First-principles data

| compound | space group | method | mass-specific isochoric heat capacity at 298 K [J/g·K] |
|---|---|---|---|
| Sr₂Cu₂HfS₅ | C2/m | r²SCAN | 0.361 |